Relaxed structures from a DFT study of a Ge vacancy near the interface of HfO2 on Ge(001)

They can include metastable forms and reference structures, such as a clean host or a free molecule. Learned potentials proposed many of the starting structures, and made any amorphous part.

A periodic cell (Ge87H4Hf37O86, charge -1, net moment 1 μB), relaxed in r2SCAN:
214
Lattice="11.3521 0 0 0 11.3521 0 -0.0988 -0.4446 27.7928" pbc="T T T"
Ge 0.336 2.459 0.469
Ge 8.151 5.518 0.525
Ge 5.859 7.951 0.502
Ge 11.092 8.775 0.453
Ge 2.649 0.071 0.602
Ge 5.102 3.241 0.647
Ge 3.282 5.004 0.651
Ge 8.788 11.287 0.676
Ge 9.814 7.028 1.679
Ge 7.073 9.794 1.712
Ge 4.195 1.389 1.936
Ge 1.444 4.094 1.946
Ge 4.187 6.899 1.937
Ge 6.92 4.098 2.038
Ge 1.286 9.92 1.972
Ge 10.08 1.401 2.064
Ge 11.279 5.614 3.162
Ge 8.471 8.42 3.248
Ge 5.658 11.234 3.198
Ge 2.759 8.425 3.257
Ge 8.483 2.748 3.352
Ge 2.764 2.682 3.451
Ge 5.622 5.604 3.461
Ge -0.009 11.274 3.525
Ge 7.065 1.267 4.703
Ge 9.899 4.232 4.708
Ge 1.339 6.991 4.667
Ge 4.218 9.851 4.671
Ge 4.189 4.147 4.809
Ge 7.067 7.061 4.77
Ge 9.841 9.812 4.773
Ge 1.399 1.333 4.916
Ge 5.661 2.715 6.141
Ge 2.759 5.609 6.14
Ge 11.297 8.395 6.138
Ge 11.296 2.817 6.2
Ge 8.49 5.632 6.16
Ge 5.614 8.464 6.154
Ge 2.85 11.233 6.208
Ge 8.434 11.242 6.184
Ge 7.06 4.182 7.548
Ge 4.272 1.323 7.605
Ge 9.871 1.342 7.566
Ge 1.375 4.243 7.616
Ge 4.177 7.033 7.561
Ge 9.89 7.02 7.616
Ge 1.38 9.803 7.56
Ge 7.009 9.856 7.622
Ge 11.313 -0.108 8.945
Ge 2.847 2.799 8.953
Ge 8.482 2.791 8.977
Ge 5.614 5.612 8.959
Ge 2.763 8.413 9.027
Ge 8.448 8.442 9.015
Ge 5.616 -0.1 9.08
Ge -0.024 5.662 9.059
Ge 1.418 1.346 10.277
Ge 7.084 1.368 10.391
Ge 4.223 4.234 10.434
Ge 9.921 4.196 10.405
Ge 6.985 7.036 10.422
Ge 9.896 9.844 10.421
Ge 4.142 9.819 10.478
Ge 1.353 7.088 10.551
Ge 0.033 2.711 11.716
Ge 2.724 -0.024 11.822
Ge 8.567 0.009 11.797
Ge 5.667 2.768 11.79
Ge 8.489 5.652 11.776
Ge 2.741 5.59 11.908
Ge 5.542 8.413 11.921
Ge 11.299 8.564 12.028
Ge 4.189 1.385 13.149
Ge 7.311 3.993 13.144
Ge 7.067 9.972 13.104
Ge 10.285 1.104 13.22
Ge 1.376 4.066 13.256
Ge 0.865 10.573 13.312
Ge 4.061 6.998 13.422
Ge 9.895 6.978 13.354
Ge 5.875 5.589 14.309
Ge 5.615 -0.017 14.492
Ge 10.873 5.028 14.458
Ge 8.196 8.359 14.528
Ge 9.266 3.109 14.552
Ge 2.807 2.641 14.696
O 6.788 7.194 14.678
O 4.598 10.218 15.353
H 6.475 0.84 15.471
O 4.056 3.442 15.583
Ge 1.335 9.951 15.661
O 1.912 1.555 15.751
O 2.064 8.36 15.806
H 11.27 5.274 15.902
O 5.961 5.24 16.057
O 7.999 8.816 16.249
O 8.766 2.996 16.254
O 3.069 5.785 16.275
O 11.137 10.336 16.469
O 8.496 5.957 16.658
Hf 6.56 7.16 16.83
O 11.222 7.738 17.091
O 4.849 8.031 17.094
O 2.241 10.556 17.165
Hf 1.79 6.904 17.317
Hf 4.299 9.91 17.323
Hf 7.561 4.185 17.375
Hf 4.109 4.507 17.361
O 4.389 0.758 17.463
O 5.863 3.081 17.501
O 8.235 0.49 17.564
Hf 2.414 1.25 17.743
O 2.449 3.274 17.892
O 0.297 5.53 17.887
Hf 6.326 1.2 18.025
O 6.191 10.357 18.002
Hf 9.847 6.612 18.156
Hf 8.202 9.821 18.158
Hf 0.115 9.486 18.271
O 5.759 5.699 18.362
O 7.515 7.757 18.512
O 0.528 1.304 18.619
Hf 9.784 1.541 18.631
O 2.806 5.607 18.815
O 8.261 5.234 18.941
O 1.781 8.238 18.878
O 9.786 8.532 18.9
O 8.049 2.69 18.953
O 10.478 3.507 18.97
Hf 1.06 4.137 19.127
O 9.91 10.847 19.084
O 3.999 9.875 19.459
O 5.783 0.96 19.904
O 2.903 1.099 19.871
Hf 6.747 6.463 19.908
O 0.974 10.362 19.899
O 4.273 3.744 19.967
O 7.632 10.207 20.099
O 10.179 6.11 20.168
Hf 9.091 4.076 20.442
O 5.958 8.189 20.544
Hf 5.656 10.268 20.604
O 10.036 1.49 20.705
Hf 2.496 9.139 20.658
Hf 1.017 0.861 20.795
O 1.268 2.889 20.778
Hf 3.384 5.433 20.788
Hf 4.417 2.067 20.936
O 1.24 5.388 20.901
Hf 9.341 10.44 21.132
O 7.844 5.484 21.309
O 3.35 7.361 21.289
O 5.354 5.79 21.472
Hf 10.968 6.694 21.902
O 9.426 8.595 21.927
O 8.039 3.075 22.022
O 10.434 4.035 21.967
O 0.841 8.315 21.98
O 4.173 9.576 22.013
O 2.024 10.824 22.057
O 10.93 -0.258 22.26
O 5.383 0.349 22.293
O 8.299 0.239 22.442
Hf 5.13 7.759 22.39
O 3.153 1.779 22.508
Hf 1.022 3.913 22.55
O 5.325 3.142 22.62
O 3.043 4.46 22.552
Hf 6.754 4.537 22.72
Hf 9.604 1.943 22.769
O 6.727 9.255 22.772
O 0.345 2.012 23.248
Hf 3.603 -0.095 23.349
O 9.535 6.438 23.371
O 6.734 6.738 23.367
Hf 0.623 9.782 23.387
O 0.712 5.781 23.454
Hf 8.343 8.186 23.67
Hf 6.73 -0.217 23.83
Hf 3.799 3.261 24
O 4.562 7.495 24.325
O 2.458 9.759 24.256
O 9.497 3.393 24.43
O 10.357 9 24.425
O 9.494 0.953 24.639
O 1.758 3.675 24.623
O 7.303 4.638 24.666
O 4.969 10.458 24.686
O 3.016 1.389 24.931
O 6.89 1.556 24.877
O 4.756 4.751 24.931
O 8.017 9.905 24.903
O 0.375 -0.222 25.079
Hf 9.28 5.386 25.06
Hf 1.034 1.701 25.158
Hf 6.029 6.301 25.287
Hf 1.406 5.706 25.41
O 8.093 7.025 25.487
Hf 3.63 8.832 25.593
Hf 9.802 10.559 25.584
Hf 8.447 2.298 25.77
O 2.163 7.483 25.755
O 10.954 5.706 26.104
O 11.029 2.358 26.623
O 5.219 7.821 26.661
O 8.587 4.107 26.938
O 2.47 4.856 26.908
O 8.591 0.513 27.009
H 5.481 2.395 27.034
H 0.344 7.961 26.95
O 3.31 9.954 27.235
O 1.503 0.881 27.579
O 6.672 6.047 27.61
O 9.894 9.707 27.585

A periodic cell (Ge87H4Hf37O86), relaxed in r2SCAN:
214
Lattice="11.3521 0 0 0 11.3521 0 -0.0988 -0.4446 27.7928" pbc="T T T"
Ge 0.325 2.434 0.452
Ge 8.142 5.499 0.526
Ge 5.855 7.935 0.502
Ge 11.093 8.752 0.451
Ge 2.64 0.058 0.599
Ge 5.104 3.221 0.638
Ge 3.285 4.977 0.627
Ge 8.788 11.265 0.673
Ge 9.808 7.01 1.67
Ge 7.071 9.776 1.704
Ge 4.189 1.375 1.926
Ge 1.439 4.077 1.921
Ge 4.178 6.878 1.923
Ge 6.914 4.08 2.036
Ge 1.287 9.9 1.965
Ge 10.076 1.385 2.056
Ge 11.278 5.597 3.143
Ge 2.759 8.407 3.247
Ge 8.469 8.405 3.237
Ge 5.654 11.219 3.183
Ge 8.482 2.732 3.344
Ge 2.759 2.673 3.436
Ge 5.615 5.59 3.451
Ge -0.009 11.259 3.514
Ge 1.338 6.973 4.649
Ge 7.059 1.252 4.685
Ge 9.903 4.219 4.69
Ge 4.219 9.835 4.655
Ge 4.181 4.136 4.796
Ge 7.066 7.047 4.756
Ge 9.839 9.799 4.755
Ge 1.401 1.319 4.9
Ge 5.658 2.702 6.124
Ge 2.756 5.601 6.133
Ge 8.498 5.621 6.145
Ge 11.294 8.377 6.12
Ge 5.615 8.453 6.143
Ge 11.3 2.806 6.185
Ge 2.852 11.218 6.194
Ge 8.431 11.229 6.166
Ge 9.87 1.328 7.537
Ge 7.059 4.175 7.516
Ge 4.178 7.028 7.549
Ge 1.377 9.784 7.536
Ge 4.272 1.308 7.587
Ge 1.375 4.229 7.604
Ge 9.901 7.009 7.604
Ge 7.016 9.843 7.606
Ge 11.304 -0.123 8.922
Ge 8.481 2.784 8.946
Ge 5.632 5.61 8.941
Ge 2.86 2.796 8.951
Ge 2.759 8.41 9.024
Ge 8.446 8.425 9.014
Ge 5.615 -0.11 9.074
Ge -0.012 5.653 9.067
Ge 1.415 1.325 10.237
Ge 7.106 1.346 10.36
Ge 4.225 4.247 10.411
Ge 9.908 4.186 10.378
Ge 6.979 7.049 10.416
Ge 9.908 9.822 10.404
Ge 4.179 9.787 10.471
Ge 1.39 7.049 10.559
Ge 0.011 2.676 11.693
Ge 2.699 -0.04 11.815
Ge 8.562 -0.007 11.81
Ge 5.704 2.79 11.773
Ge 8.481 5.641 11.776
Ge 2.904 5.671 11.982
Ge 5.444 8.292 11.984
Ge -0.027 8.557 12.024
Ge 6.988 9.951 13.008
Ge 4.214 1.381 13.06
Ge 1.388 4.098 13.105
Ge 10.278 1.094 13.241
Ge 7.283 4.032 13.184
Ge 9.913 6.968 13.307
Ge 0.855 10.572 13.337
Ge 3.865 7.164 13.762
Ge 5.774 5.626 14.313
Ge 5.593 -0.005 14.527
Ge 9.243 3.106 14.549
Ge 10.892 4.989 14.465
Ge 8.168 8.38 14.525
Ge 2.772 2.668 14.729
O 6.804 7.192 14.685
O 4.552 10.249 15.348
H 6.479 0.848 15.478
O 4.05 3.511 15.499
Ge 1.335 9.984 15.693
O 1.933 1.55 15.754
O 2.039 8.382 15.825
H -0.006 5.248 15.893
O 5.952 5.257 16.067
O 8.035 8.819 16.244
O 8.767 2.998 16.252
O 3.082 5.813 16.267
O 11.146 10.379 16.517
O 8.502 5.955 16.663
Hf 6.581 7.16 16.837
O 11.218 7.777 17.129
O 4.877 8.064 17.08
O 2.269 10.586 17.17
Hf 1.793 6.926 17.326
Hf 7.567 4.189 17.378
Hf 4.135 4.539 17.366
Hf 4.33 9.935 17.361
O 4.411 0.785 17.491
O 5.859 3.084 17.468
O 8.289 0.507 17.566
Hf 2.445 1.256 17.809
O 2.474 3.283 17.856
O 0.312 5.552 17.86
O 6.242 10.401 17.886
Hf 6.367 1.222 18.055
Hf 8.23 9.855 18.138
Hf 9.839 6.651 18.163
Hf 0.135 9.516 18.31
O 5.765 5.719 18.374
O 7.558 7.755 18.51
O 0.535 1.348 18.637
Hf 9.797 1.573 18.65
O 2.837 5.613 18.789
O 8.027 2.683 18.934
O 10.476 3.554 18.927
O 1.807 8.257 18.883
O 9.794 8.589 18.948
O 8.262 5.224 18.956
Hf 1.07 4.15 19.097
O 9.934 10.897 19.174
O 4.053 9.888 19.484
O 5.793 0.942 19.924
O 2.907 1.124 19.886
Hf 6.773 6.47 19.924
O 1.054 10.412 19.877
O 4.293 3.739 19.95
O 10.193 6.155 20.126
O 7.611 10.211 20.058
Hf 9.142 4.096 20.456
O 5.975 8.189 20.562
O 10.043 1.68 20.723
Hf 2.508 9.144 20.671
Hf 5.671 10.27 20.686
Hf 0.992 0.893 20.819
O 1.261 2.915 20.764
Hf 3.403 5.432 20.769
Hf 4.436 2.074 20.948
O 1.284 5.401 20.857
Hf 9.302 10.305 21.134
O 7.872 5.497 21.327
O 3.369 7.359 21.274
O 5.373 5.783 21.475
Hf 10.939 6.652 21.91
O 0.826 8.321 21.947
O 9.391 8.488 21.922
O 8.083 3.093 22.037
O 10.478 4.311 21.965
O 4.159 9.566 22.043
O 2.006 10.846 22.079
O 10.89 -0.273 22.175
O 5.379 0.344 22.33
O 8.289 0.182 22.425
Hf 5.125 7.741 22.4
O 3.161 1.778 22.506
Hf 1.028 3.949 22.525
O 3.059 4.454 22.533
O 5.341 3.138 22.622
Hf 6.769 4.538 22.725
Hf 9.554 1.857 22.76
O 6.725 9.254 22.768
O 0.309 2.019 23.175
Hf 3.589 -0.097 23.376
O 0.792 5.834 23.449
O 9.551 6.431 23.432
O 6.73 6.73 23.386
Hf 0.622 9.779 23.354
Hf 8.334 8.147 23.711
Hf 6.719 -0.243 23.871
Hf 3.79 3.257 23.989
O 4.551 7.476 24.33
O 2.447 9.724 24.251
O 9.503 3.357 24.424
O 10.349 8.997 24.392
O 9.484 0.907 24.633
O 1.736 3.664 24.585
O 7.299 4.623 24.671
O 4.961 10.452 24.706
O 2.978 1.378 24.922
O 6.903 1.542 24.878
O 4.748 4.739 24.929
O 8.01 9.873 24.928
O 0.369 -0.225 25.035
Hf 0.993 1.709 25.107
Hf 9.277 5.349 25.087
Hf 6.017 6.279 25.301
Hf 1.416 5.699 25.405
O 8.088 6.999 25.512
Hf 3.617 8.811 25.605
Hf 9.811 10.528 25.585
Hf 8.464 2.273 25.778
O 2.166 7.466 25.818
O 10.966 5.67 26.103
O 11.007 2.324 26.604
O 5.219 7.809 26.66
O 8.587 4.082 26.944
O 2.493 4.791 26.869
H 0.341 7.937 26.946
O 8.594 0.488 27.007
H 5.49 2.375 27.027
O 3.314 9.949 27.235
O 1.48 0.848 27.574
O 6.656 6.02 27.611
O 9.899 9.687 27.586

A periodic cell (Ge87H4Hf37O86, charge -1, net moment 1 μB), relaxed in r2SCAN:
214
Lattice="11.3521 0 0 0 11.3521 0 -0.0988 -0.4446 27.7928" pbc="T T T"
Ge 0.333 2.473 0.47
Ge 8.157 5.524 0.515
Ge 5.862 7.946 0.501
Ge 11.07 8.786 0.459
Ge 2.646 0.085 0.591
Ge 5.082 3.236 0.653
Ge 3.279 5.009 0.662
Ge 8.771 11.314 0.663
Ge 9.797 7.034 1.693
Ge 7.062 9.798 1.715
Ge 4.187 6.894 1.944
Ge 4.181 1.386 1.952
Ge 1.433 4.101 1.955
Ge 6.91 4.1 2.025
Ge 1.284 9.92 1.961
Ge 10.072 1.403 2.066
Ge 11.255 5.609 3.179
Ge 5.635 11.219 3.218
Ge 2.748 8.415 3.264
Ge 8.449 8.417 3.263
Ge 8.464 2.747 3.355
Ge 2.74 2.672 3.467
Ge 5.609 5.591 3.469
Ge 11.331 11.258 3.521
Ge 7.047 1.258 4.715
Ge 9.873 4.22 4.727
Ge 1.321 6.979 4.684
Ge 4.198 9.83 4.697
Ge 4.171 4.136 4.822
Ge 7.042 7.047 4.787
Ge 9.832 9.8 4.783
Ge 1.374 1.31 4.931
Ge 5.628 2.692 6.161
Ge 11.258 2.781 6.217
Ge 2.72 5.571 6.166
Ge 8.459 5.617 6.182
Ge 5.596 8.441 6.188
Ge 11.276 8.378 6.162
Ge 2.818 11.204 6.233
Ge 8.42 11.225 6.193
Ge 4.236 1.296 7.629
Ge 9.839 1.31 7.607
Ge 1.338 4.178 7.647
Ge 7.031 4.154 7.574
Ge 4.127 7.008 7.579
Ge 9.86 7.004 7.639
Ge 1.343 9.782 7.606
Ge 7.014 9.84 7.645
Ge 11.287 -0.119 9.011
Ge 2.768 2.7 9.014
Ge 8.438 2.75 9.022
Ge 5.557 5.57 8.965
Ge 5.601 -0.127 9.078
Ge 11.275 5.602 9.059
Ge 2.73 8.384 9.066
Ge 8.472 8.456 9.069
Ge 1.421 1.21 10.44
Ge 7.041 1.326 10.448
Ge 4.174 4.145 10.43
Ge 6.946 7.025 10.375
Ge 9.884 4.145 10.455
Ge 1.256 7.034 10.545
Ge 4.076 9.883 10.473
Ge 9.954 9.82 10.557
Ge 8.376 5.615 11.747
Ge 0.006 2.648 11.806
Ge 5.561 2.688 11.846
Ge 2.666 5.513 11.825
Ge 5.514 8.442 11.815
Ge 8.543 -0.025 11.872
Ge 2.482 10.967 12.032
Ge 0.071 8.529 12.181
Ge 4.035 1.232 13.12
Ge 7.11 4.074 13.149
Ge 6.966 9.964 13.115
Ge 3.97 7.017 13.211
Ge 1.278 4.129 13.313
Ge 9.77 6.974 13.263
Ge 10.05 1.27 13.388
O 2.879 7.913 14.283
Ge 5.692 5.641 14.35
Ge 5.519 -0.05 14.536
Ge 9.04 3.237 14.479
Ge 10.701 5.073 14.459
Ge 8.036 8.31 14.507
Ge 1.485 9.038 14.511
Ge 2.669 2.564 14.662
O 6.584 7.207 14.783
Ge 0.376 0.097 15.045
H 6.405 0.821 15.497
O 4.592 10.164 15.481
O 1.523 1.459 15.635
H 11.101 5.36 15.897
O 3.612 2.85 16.129
O 5.806 5.209 16.108
O 8.629 3.017 16.209
O 1.171 8.439 16.242
O 7.8 8.805 16.23
O 3.133 5.595 16.316
O 10.915 -0.208 16.605
O 8.349 5.975 16.654
Hf 6.432 7.18 16.907
O 4.577 7.943 17.219
Hf 2.159 6.964 17.336
Hf 7.504 4.192 17.358
O 2.302 10.693 17.381
O 8.315 0.407 17.5
O 4.48 0.739 17.519
Hf 4.088 4.365 17.547
Hf 4.282 9.964 17.453
Hf 2.564 1.382 17.648
O 5.835 3.052 17.562
O 0.374 5.981 17.824
O 10.157 8.543 17.845
Hf 6.438 1.148 18.012
Hf 0.502 9.877 18.03
O 6.259 10.291 18.004
O 2.227 3.372 18.093
Hf 9.747 6.62 18.134
Hf 8.341 9.769 18.053
O 5.845 5.715 18.43
Hf 9.909 1.406 18.471
O 7.726 7.698 18.549
O 0.625 1.159 18.636
O 8.066 2.57 18.848
O 10.506 3.502 18.84
O 1.92 8.346 18.832
O 8.359 5.134 18.949
O 2.888 5.677 18.865
O 10.004 10.712 19.069
Hf 0.915 4.38 19.177
O 4.108 9.93 19.579
O 3.001 1.18 19.773
O 5.905 0.93 19.905
O 4.342 3.752 19.877
O 0.991 10.339 19.942
Hf 6.88 6.428 19.969
O 7.763 10.129 20.034
O 10.195 6.478 20.086
Hf 9.008 3.779 20.39
O 6.046 8.149 20.536
O 9.938 1.517 20.576
Hf 1.202 0.934 20.696
O 1.271 2.99 20.718
Hf 2.552 9.147 20.683
Hf 5.813 10.246 20.663
Hf 3.454 5.428 20.811
Hf 4.533 2.068 20.896
O 1.211 5.52 20.927
Hf 9.419 10.526 21.104
O 7.922 5.318 21.298
O 3.408 7.351 21.291
O 5.416 5.761 21.472
O 10.419 3.941 21.834
Hf 10.996 6.829 21.874
O 9.529 8.67 21.891
O 0.926 8.375 22.039
O 2.09 10.855 22.019
O 8.013 2.955 22.057
O 4.233 9.561 22.063
O 10.972 -0.092 22.262
O 5.445 0.369 22.284
O 8.324 0.234 22.419
O 3.198 1.777 22.408
Hf 5.182 7.759 22.389
Hf 0.99 3.96 22.545
O 3.024 4.447 22.506
O 5.341 3.153 22.555
O 6.78 9.296 22.71
Hf 9.684 1.908 22.764
Hf 6.795 4.503 22.754
Hf 3.662 -0.078 23.325
O 0.388 2.091 23.309
O 9.555 6.493 23.32
O 6.805 6.755 23.328
Hf 0.659 9.899 23.38
O 0.657 5.774 23.461
Hf 8.391 8.234 23.639
Hf 6.78 -0.164 23.848
Hf 3.819 3.273 23.955
O 4.634 7.526 24.316
O 2.481 9.84 24.266
O 9.544 3.424 24.388
O 10.391 9.07 24.388
O 9.474 0.967 24.617
O 1.822 3.722 24.618
O 7.37 4.657 24.684
O 5.024 10.486 24.675
O 4.84 4.771 24.797
O 3.084 1.434 24.875
O 6.893 1.616 24.863
O 8.037 9.92 24.896
Hf 9.344 5.423 25.022
O 0.386 -0.15 25.081
Hf 1.1 1.75 25.203
Hf 6.091 6.334 25.279
Hf 1.435 5.732 25.413
O 8.143 7.065 25.445
Hf 3.665 8.864 25.582
Hf 9.819 10.595 25.592
Hf 8.47 2.355 25.747
O 2.202 7.511 25.689
O 10.981 5.735 26.109
O 11.046 2.394 26.611
O 5.229 7.829 26.652
O 8.63 4.13 26.924
O 2.512 4.902 26.898
H 0.292 7.967 26.942
O 8.6 0.55 26.986
H 5.439 2.393 27.03
O 3.313 9.983 27.205
O 1.527 0.923 27.546
O 6.691 6.058 27.562
O 9.885 9.733 27.572

A periodic cell (Ge87H4Hf37O86, charge -2), relaxed in r2SCAN:
214
Lattice="11.3521 0 0 0 11.3521 0 -0.0988 -0.4446 27.7928" pbc="T T T"
Ge 11.058 8.833 0.428
Ge 0.371 2.497 0.471
Ge 8.175 5.544 0.524
Ge 5.877 7.97 0.502
Ge 2.671 0.095 0.59
Ge 8.753 0.027 0.659
Ge 5.11 3.25 0.655
Ge 3.311 5.024 0.658
Ge 9.816 7.065 1.683
Ge 7.076 9.828 1.717
Ge 4.207 6.913 1.938
Ge 1.287 9.94 1.939
Ge 4.204 1.401 1.952
Ge 1.465 4.127 1.955
Ge 6.93 4.123 2.031
Ge 10.093 1.438 2.056
Ge 11.277 5.634 3.161
Ge 2.755 8.431 3.219
Ge 5.654 11.238 3.22
Ge 8.484 2.769 3.343
Ge 8.467 8.443 3.256
Ge 2.765 2.696 3.466
Ge 5.625 5.614 3.466
Ge -0.009 11.281 3.5
Ge 7.073 1.283 4.708
Ge 9.891 4.244 4.71
Ge 1.348 7.003 4.661
Ge 4.199 9.838 4.667
Ge 4.197 4.157 4.822
Ge 7.062 7.067 4.779
Ge 9.852 9.825 4.773
Ge 1.388 1.327 4.917
Ge 2.735 5.588 6.148
Ge 11.292 8.389 6.134
Ge 5.65 2.71 6.152
Ge 11.277 2.801 6.195
Ge 8.477 5.632 6.167
Ge 5.6 8.461 6.16
Ge 2.839 11.222 6.206
Ge 8.444 11.25 6.18
Ge 4.251 1.313 7.609
Ge 9.864 1.338 7.6
Ge 1.354 4.193 7.627
Ge 7.051 4.172 7.569
Ge 4.153 7.017 7.566
Ge 9.883 7.016 7.616
Ge 1.36 9.8 7.576
Ge 7.022 9.858 7.605
Ge 5.638 -0.095 9.04
Ge 11.297 -0.121 8.987
Ge 2.792 2.725 8.986
Ge 8.46 2.773 9.022
Ge 5.579 5.583 8.966
Ge 11.276 5.593 9.03
Ge 2.73 8.388 9.036
Ge 8.459 8.455 9.009
Ge 1.389 1.265 10.403
Ge 7.067 1.338 10.443
Ge 4.177 4.169 10.431
Ge 6.988 7.032 10.371
Ge 4.168 9.836 10.401
Ge 9.904 4.161 10.471
Ge 1.276 7.003 10.502
Ge 9.903 9.839 10.485
Ge -0.001 2.656 11.83
Ge 5.614 2.743 11.822
Ge 2.704 5.552 11.847
Ge 8.41 5.642 11.767
Ge 5.546 8.414 11.81
Ge 8.557 -0.013 11.868
Ge 2.729 11.159 11.865
Ge 11.282 8.454 12.006
Ge 6.982 9.962 13.093
Ge 4.142 1.318 13.174
Ge 7.111 4.128 13.181
Ge 3.915 7.143 13.248
Ge 1.291 4.144 13.304
Ge 9.778 6.98 13.342
Ge 10.053 1.268 13.417
Ge 1.598 9.604 13.526
O 2.721 8.263 13.956
Ge 5.608 5.664 14.361
Ge 9.026 3.243 14.494
Ge 10.728 5.063 14.491
Ge 8.016 8.323 14.534
Ge 5.578 -0.053 14.551
Ge 2.64 2.558 14.659
O 6.582 7.2 14.781
Ge 0.36 0.027 14.986
H 6.468 0.825 15.495
O 4.642 10.173 15.484
O 1.541 1.367 15.581
H 11.144 5.349 15.925
O 3.571 2.847 16.123
O 5.782 5.209 16.112
O 8.621 3.016 16.225
O 7.769 8.813 16.248
O 3.097 5.625 16.332
O 1.065 8.392 16.506
O 10.947 11.012 16.529
O 8.34 5.957 16.67
Hf 6.413 7.168 16.916
O 4.604 7.963 17.217
Hf 7.471 4.181 17.363
Hf 2.043 6.959 17.391
O 2.307 10.676 17.41
O 8.294 0.404 17.501
O 4.467 0.742 17.509
Hf 4.039 4.382 17.545
Hf 4.268 9.961 17.451
Hf 2.541 1.36 17.637
O 5.803 3.047 17.551
O 0.298 5.916 17.892
O 10.061 8.515 17.933
Hf 0.516 9.739 17.947
Hf 6.418 1.15 18.025
O 2.199 3.346 18.085
Hf 8.313 9.762 18.087
O 6.232 10.303 18.061
Hf 9.7 6.588 18.181
O 5.789 5.704 18.441
Hf 9.87 1.404 18.509
O 0.583 1.196 18.612
O 7.662 7.68 18.565
O 8.023 2.565 18.866
O 10.456 3.501 18.882
O 2.838 5.61 18.904
O 8.297 5.12 18.972
O 1.92 8.247 18.961
O 9.967 10.723 19.076
Hf 0.897 4.329 19.209
O 4.076 9.914 19.583
O 2.977 1.166 19.766
O 5.885 0.929 19.916
O 4.326 3.741 19.897
O 0.981 10.315 19.911
Hf 6.826 6.405 19.982
O 10.127 6.442 20.144
O 7.74 10.098 20.066
Hf 8.972 3.78 20.419
Hf 1.171 0.885 20.65
O 9.892 1.507 20.59
O 6.01 8.133 20.555
Hf 5.779 10.231 20.648
O 1.247 2.952 20.749
Hf 2.524 9.13 20.708
Hf 3.426 5.42 20.833
Hf 4.508 2.06 20.895
O 1.174 5.496 20.956
Hf 9.407 10.516 21.102
O 7.874 5.301 21.324
O 3.379 7.331 21.357
O 5.388 5.753 21.501
O 10.398 3.904 21.856
Hf 10.983 6.82 21.894
O 9.521 8.67 21.913
O 2.063 10.856 22.03
O 7.997 2.945 22.098
O 0.902 8.377 22.081
O 4.218 9.55 22.077
O 10.952 -0.076 22.268
O 5.432 0.347 22.282
O 8.307 0.214 22.424
O 3.201 1.767 22.432
Hf 5.167 7.745 22.413
O 5.332 3.138 22.54
O 3.004 4.421 22.516
Hf 0.974 3.936 22.569
O 6.768 9.267 22.741
Hf 9.682 1.902 22.769
Hf 6.766 4.491 22.793
Hf 3.648 -0.09 23.324
O 9.545 6.494 23.334
O 0.367 2.094 23.363
O 6.796 6.725 23.363
Hf 0.632 9.917 23.399
O 0.629 5.75 23.491
Hf 8.384 8.238 23.658
Hf 6.766 -0.169 23.839
Hf 3.825 3.246 23.953
O 4.622 7.509 24.341
O 2.451 9.858 24.296
O 9.553 3.436 24.402
O 10.357 9.098 24.407
O 9.379 0.996 24.623
O 1.842 3.717 24.638
O 7.391 4.602 24.739
O 4.884 4.757 24.748
O 5.005 10.463 24.675
O 6.792 1.634 24.834
O 3.105 1.426 24.894
O 8.002 9.92 24.922
Hf 9.369 5.421 25.037
O 0.338 -0.121 25.094
Hf 1.122 1.756 25.231
Hf 6.096 6.327 25.3
Hf 1.441 5.733 25.424
O 8.144 7.049 25.462
Hf 3.666 8.871 25.581
Hf 9.772 10.639 25.596
Hf 8.357 2.424 25.697
O 2.194 7.517 25.691
O 10.994 5.745 26.141
O 11.115 2.452 26.621
O 5.241 7.839 26.652
O 2.567 4.92 26.885
H 0.265 8.024 26.899
O 8.551 0.613 26.985
H 5.468 2.416 27.029
O 8.652 4.134 26.951
O 3.345 9.975 27.224
O 1.559 0.932 27.541
O 6.696 6.067 27.575
O 9.863 9.787 27.57
